First-principles data

Crystal & Space group & Case & Theory & Remark & Work function [eV] \\
\hline
Sc$_6$RuP$_2$ (10$\bar{1}$0) surface & No. 189 & 12.4 Å film & r2SCAN+rVV10+SOC & - & 3.00 \\
V$_5$Cr$_3$ & - & (110) film, about 8 Å thick & HSE06 hybrid DFT & - & 4.93 \\
AgBrCl & - & neutral Vac$_\text{Br}$ in a sheet, 36-atom cell & r2SCAN meta-GGA & - & 6.79 \\
HfCu$_2$ (11$\bar{2}$0) surface & No. 191 & 8.4 Å film & HSE03 & - & 4.12 \\
Y$_2$GaTe (001) surface & No. 63 & 10.3 Å film & MS-PBEl & - & 2.89 \\
La$_3$Co$_3$Sb (0001) surface & No. 176 & 10.6 Å film & HSE06 hybrid DFT & doubtful & 2.93 \\
Sc$_3$NiAl$_3$Si$_2$ & - & (10-10) film, about 11 Å thick (on the ordered crystal's own axes), with Y for the outermost Sc & mBEEF & - & 2.92 \\
Zr$_4$TaS$_{10}$ & No. 12 & sheet, 1 layer & SCAN+rVV10 & - & 5.37 \\
Np$_2$Pt$_2$In (100) surface & No. 127 & 3.8 Å film & DFT-LDA & not the ground state & 3.65 \\
beta-platinum dioxide (100) surface & No. 58 & 13.4 Å film & mTASK & - & 6.52 \\
SrPt2CuSi2 & - & (10-10) film, about 11 Å thick (on the ordered crystal's own axes), with Co for the outermost Pt & r2SCAN meta-GGA & doubtful & 4.30 \\
ZrNbSb (001) surface & No. 139 & 7.4 Å film & GGA-PBEsol & - & 3.28 \\
TiV$_2$C$_2$ (11$\bar{2}$0) surface & No. 166 & 7.3 Å film & r2SCAN+D3(BJ) & - & 3.58 \\
MgTi$_4$InN$_2$ (11$\bar{2}$0) surface & No. 187 & 7.6 Å film & r2SCAN meta-GGA & - & 3.47 \\
TiFe$_2$Al$_5$ (100) surface & No. 139 & 3.9 Å film & HSE06 hybrid DFT & - & 4.27 \\
ZrTiPdIn (110) surface & No. 99 & 12.8 Å film & r2SCAN+SOC & - & 4.06 \\